Calculated properties

TiAl4O8 (space group C2/m) was studied in DFT (r2SCAN), where its computed largest gap near E_F equals 2.906 eV and its computed HOMO-LUMO gap equals 2.906 eV.
Ti_Ru in RuBiF6 (space group R-3) (sublattice concentration 1/4) was studied in DFT (r2SCAN), where its unit-cell parameter a equals 5.293 angstrom, its unit cell dimension c equals 14.96 angstrom, its mean dopant–neighbour distance over the 6 closest atoms equals 1.910 angstrom and its change in average atomic volume equals 0.055 %.
CuHf6As2 (space group P-62m) was studied in DFT (r2SCAN), where its E_form equals -0.65 eV atom⁻¹.
Within DFT (PBEsol), a (100)-oriented film of Ni3Rh (t_film ≈ 8 Å, surface ∥ parent {0001}_hex, Co replacing the outermost Ni) is found to have an average nearest-neighbor distance of 2.464 angstrom, a z_max − z_min of the atomic positions of 6.151 angstrom and a nearest-neighbour separation between a substitutional atom and the host film of 2.452 angstrom.
KSr2BiO5 (space group Immm) was studied in MACE-MPA-0 (machine-learned potential), where its average volume per atom equals 17.7 Å3/atom.
TiPtCo2 (space group P21/m) was studied in DFT (r2SCAN), where its density of electronic states g(E) within roughly 0.4 eV on either side of the Fermi level equals 0.706 states/eV per atom, its electron spin polarization in an energy window around E_F equals -37.47 % and its maximum site-projected spin moment equals 1.761 μB.
Mo substituting for Pd (site 3 of 3) in vysotskite (PdS) (space group P42/m) (1 in 16) was studied in hybrid DFT (HSE06), where its substitutional energy equals 1.22 eV.
Within DFT (PBEsol), a (100) film of SrZn2Al2 (about 8 Å thick (on the ordered crystal's own axes), with Si for the outermost Al) is found to have an average nearest-neighbor distance of 2.702 angstrom, a z_max − z_min of the atomic positions of 6.513 angstrom and a nearest-neighbour separation between a substitutional atom and the host film of 2.513 angstrom.
Ir_Co (site 3 of 3) in Ni2Co5Mn3 (space group P4/mmm) (dopant: Ir, 20%) was studied in DFT (PBEsol) (remark: not the ground state; doubtful), where its density of electronic states g(E) within roughly 0.4 eV on either side of the Fermi level equals 1.380 states/eV per atom, its electron spin polarization in an energy window around E_F equals -8.98 %, its total spin moment per cell equals 7.439 μB and its maximum site-projected spin moment equals 2.042 μB.
Cu substituting for Cd in Cs3CdH5 (space group I4/mcm) (1 in 4) was studied in DFT (PBEsol) (remark: doubtful: the moment doesn't fit the electron count, so bands are partly filled on this k-mesh), where its total spin moment per cell equals 0.889 μB and its maximum site-projected spin moment equals 0.280 μB.
Va_Mo^× (site 3 of 4) in ordered W0.6875Mo0.3125 (space group Pm) (32-atom cell, W-rich growth conditions) was studied in hybrid DFT (HSE06) (remark: doubtful: it includes the strain energy of another functional's geometry), where its formation energy E_f equals 4.12 eV.
The (10-10) surface of Ca2LaGa6 (space group P6/mmm) (19.1 Å film) was studied in DFT (PBEsol), where its average nearest-neighbor distance equals 2.728 angstrom, its slab thickness between the outermost nuclei equals 17.18 angstrom and its shortest interatomic distance equals 2.445 angstrom.